Computed values

Within PBEsol+D3(BJ), a neutral Ca_{Se} center (next to 3 Ca and 3 La) in rhombohedral Ca3La5Se8 in R-3m (32-atom cell, μ_i = μ_i(pure element)) (remark: doubtful: it includes the strain energy of another functional's geometry) is found to have a defect formation enthalpy ΔH_f of 6.24 eV.

Within HSE, a neutral Ge_{Al} center in triclinic Sr2AlGeAs in P-1 (30-atom cell, μ_i = μ_i(pure element)) (remark: doubtful: it includes the strain energy of another functional's geometry) is found to have a defect formation enthalpy ΔH_f of 0.73 eV.

Within GGA-PBEsol, a neutral V_{Si} center (site 3 of 3) in tetragonal NbSi7C8 in P-4m2 (64-atom cell, μ_i = μ_i(pure element)) is found to have a defect formation enthalpy ΔH_f of 5.25 eV.

A neutral Ti vacancy (14-fold site) in Ti3InO in Cmcm (30-atom cell, from the pure elements) was studied in SevenNet-0 (machine-learned potential), where its defect formation enthalpy ΔH_f equals 1.08 eV.

Within r²SCAN, a neutral V_{Ga} center in monoclinic Ag4GaSn in C2/m (24-atom cell, μ_i = μ_i(pure element)) is found to have a defect formation enthalpy ΔH_f of 0.71 eV.

Within N12, a neutral V_{Sc} center in cubic Ba2ScFeO6 in Fm-3m (40-atom cell, μ_i = μ_i(pure element)) (remark: not the ground state; doubtful: it includes the strain energy of another functional's geometry) is found to have a defect formation enthalpy ΔH_f of 10.90 eV.

A neutral S-on-Te antisite in Cd2HgS2Te in Imm2 (30-atom cell, from the pure elements) was studied in mBEEF (remark: doubtful: it includes the strain energy of another functional's geometry), where its defect formation enthalpy ΔH_f equals -0.21 eV.

Within GGA-PBEsol, a neutral Mg_{i} center in monoclinic BaMg11Zn in C2/m (52-atom cell, μ_i = μ_i(pure element)) is found to have a defect formation enthalpy ΔH_f of 1.09 eV.